Computed values

With GGA-PBEsol, we obtain for AuCuSn$_{8}$ (0 1 0) [C222, #21] (5.8 Å slab) an E$_{surf}$ of 0.40 J m-2.